Task: estimate the r2SCAN meta-GGA result for polar orthorhombic (Pca21) Hf0.5Zr0.5O2 with Gd on 6.25% of the cation sites and compensating vacancies on 1.56% of the O sites (clamped to the polar phase's (001) plane at -3% biaxial strain, in its own lowest orientation, one quasi-random Hf15Zr15Gd2O63 cell) (remark: not checked against measurements).
Answer: total energy relative to the ferroelectric orthorhombic (Pca2_1) film -59.8 meV per formula unit

Task: estimate the r2SCAN+rVV10 result for monoclinic HfO₂ (P21/c) (coherent with the (101) plane of the polar phase at +1% biaxial strain, in its own most stable orientation) (remark: not checked against measurements; the monoclinic phase is strongly distorted).
Answer: total energy relative to the ferroelectric orthorhombic (Pca2_1) film 76.4 meV per formula unit